Calculated properties

According to r²SCAN, BaCu3Ga5 [P4/mbm] has an average volume per atom of 17.8 Å³ per atom.